V₂AlC MAX phase was studied in PET-OMat, harmonic, on a structure that the potential relaxed and DFT didn't (remark: without LO-TO splitting), where its maximum zone-center phonon frequency (no LO-TO splitting) equals 683 cm^-1.